Simulation summary

O₆PbSc₂Zr (#155) was studied in r²SCAN, where its hole mass (harmonic mean over directions) equals 2.765 m_e.
Within r²SCAN, HfO₉Sr₃Zr₂ (#123) is found to have a lattice constant a of 4.135 Å, a lattice constant c of 12.41 Å, a density of 6.009 g/cm³, a mean distance to the nearest neighbour of 2.233 Å, a shortest distance from Hf to its first shell of neighbours of 2.046 Å and a longest distance from Hf to its first shell of neighbours of 2.068 Å.
Within LDA, Ba₂O₆SnZr (#123) (+2% [110] uniaxial strain) is found to have a volume of 14.2 Å³ per atom.
Within PET-OMAD-S (machine-learned potential), In2Al2P3Sb (Cmm2) is found to have a formation energy of -0.26 eV per atom.
Within PET-OMAD-S+D3(BJ) (machine-learned potential), 6H-cadmium iodide (#164) (+1.5% (0001) biaxial strain) is found to have an energy relative to the unstrained cell of 2.149 meV/atom and a mean in-plane stress, positive in tension of 0.696 GPa.
Within GGA-PBE, As₁₂Fe₃Sr₁₄ (#146) is found to have a largest spin moment on one atom of 3.120 μB.
ordered In₀.₇₅Ga₀.₂₅Te₀.₅Se₀.₅ (#156) (-0.5% [11̄00] uniaxial strain) was studied in PBE+D3(BJ), where its lattice constant a equals 4.090 Å, its lattice constant c equals 16.91 Å, its density equals 5.590 g/cm³, its mean distance to the nearest neighbour equals 2.674 Å, its shortest distance from Ga to its first shell of neighbours equals 2.605 Å and its longest distance from Ga to its first shell of neighbours equals 2.689 Å.
HfLi₂O₆W (#146) ([0001]–[11̄00] shear strain: +4.5%) was studied in GGA-PBE (remark: doubtful), where its mean electron effective mass equals 1.13 electron masses.
Within PBE+D3(BJ), Ga2TeSe (R3m) is found to have a mean distance to the nearest neighbour of 2.513 Å, a lattice constant a of 3.937 Å, a lattice constant c of 24.28 Å and a mean distance from the Ga site to its 4 nearest neighbours of 2.548 Å.
Within Stillinger-Weber (force field), cadmoselite (cadmium selenide) (-0.5% [0001] uniaxial strain) is found to have a lowest optical phonon at the zone centre (negative if imaginary) of 73.99 cm⁻¹.
Within GGA-PBE, Ba₂BiO₆Ta (#123) is found to have a density of states within about 0.2 eV of the Fermi level of 0.088 states/eV per atom.
Within rev-vdW-DF2, AuCuAl (P3m1) (at 9 GPa) is found to have a density of states within about 0.2 eV of the Fermi level of 0.292 states/eV per atom and a mean Fermi velocity of 8.927 10⁵ m/s.
ordered NbAs₀.₂₅P₀.₇₅ (#8) (+1% (001) biaxial strain) was studied in LDA, where its volume equals 15.9 Å³ per atom.
I₃Li₂ (#167) (at p = 4 GPa) was studied in GGA-PBEsol, where its density of states within about 0.2 eV of the Fermi level equals 0.506 states/eV per atom.
ordered Sc₀.₇₅Al₀.₂₅N (#166) was studied in GGA-PBEsol, where its shear modulus (Hill average) equals 157.9 GPa, its Young's modulus (Hill average) equals 382.8 GPa, its elastic constant C11 equals 443.6 GPa, its elastic constant C12 equals 122.1 GPa, its elastic constant C13 equals 98.20 GPa and its elastic constant C33 equals 471.9 GPa.
VC (P-6m2) was studied in LDA, where its formation energy equals -0.16 eV per atom. As measured, VC (NaCl type, Fm-3m) has a formation enthalpy of -100.9 kJ/mol.
Within GGA-PBEsol, B₈CrW (#12) ((010) plane strained biaxially by +2.4%, remaining dimensions unchanged) is found to have a mean distance to the nearest neighbour of 1.876 Å, a shortest distance from B to its first shell of neighbours of 1.782 Å and a longest distance from B to its first shell of neighbours of 2.336 Å.
ordered AlAs₀.₅Sb₀.₅ (#156) was studied in r²SCAN, where its lowest optical phonon at the zone centre (negative if imaginary) equals 45.75 cm⁻¹.
Mo₂Nb (#164) (+2.4% (0001) biaxial strain) was studied in GGA-PBEsol (remark: doubtful), where its mean Fermi velocity equals 7.402 10⁵ m/s and its energy relative to the unstrained cell equals 18.57 meV/atom.
CrMoO₃S₃ (#6) (at p = 3 GPa) was studied in vdW-DF2, where its volume equals 20.0 Å³ per atom.
Within GGA-PBEsol, a sheet of FeAlO2Cl2 (remark: not the ground state; doubtful) is found to have a density of states within about 0.2 eV of the Fermi level of 0.523 states/eV per atom.
Al₆As₃P₂Sb (#8) was studied in r²SCAN+D3(BJ) (remark: doubtful: it includes the strain energy of another functional's geometry), where its formation energy equals -0.56 eV per atom.
Al₂Co₄NbTi (#25) (+1% [001] uniaxial strain) was studied in GGA-PBEsol, where its lattice constant a equals 3.630 Å, its lattice constant b equals 3.832 Å, its lattice constant c equals 7.224 Å, its density equals 7.115 g/cm³, its mean distance to the nearest neighbour equals 2.478 Å and its shortest distance from Ti to its first shell of neighbours equals 2.385 Å.
Bi2Se3 (Pnma) was studied in HSEsol, where its calculated band gap equals 1.34 eV. Experimentally, Bi2Se3 (tetradymite, R-3m) has a band gap of 0.27 eV (298 K).
MgZn2O3 (Cmc21) (+3% shear strain between [010] and [100]) was studied in LDA+U, where its mean electron effective mass equals 0.27 electron masses.
Within GGA-PBE, a sheet of ordered InTe₀.₅Se₀.₅ (under an in-plane biaxial strain of +2%) (remark: without LO-TO splitting) is found to have a highest zone-center phonon frequency of 194 cm⁻¹.
Within GGA-PBE, Fe₆Se₅Te (#146) (at p = 8 GPa) is found to have a volume of 15.9 Å³ per atom.
PdNiGeSi (Pm) was studied in GGA-PBEsol, where its formation energy equals -0.51 eV per atom.
Within GGA-PBEsol, ordered Ge₀.₅Sn₀.₅O₂ (#65) is found to have a calculated band gap of 0.93 eV.
Within LDA, ordered CsPbCl₁.₅Br₁.₅ (#8) (+1.6% (100) biaxial strain) is found to have a lattice constant a of 7.941 Å, a lattice constant b of 8.078 Å, a lattice constant c of 11.51 Å, a density of 4.616 g/cm³, a mean distance to the nearest neighbour of 2.993 Å and a shortest distance from Cl to its first shell of neighbours of 2.794 Å.
Within GGA-PBEsol, lead zirconate (#38) (-1.6% (010) biaxial strain) is found to have a mean electron effective mass of 0.33 electron masses.
Within GGA-PBEsol, P₄Si₂Sr₃ (#15) (at the lattice parameters of Sr₃Si₂As₄) is found to have a mean electron effective mass of 0.42 electron masses.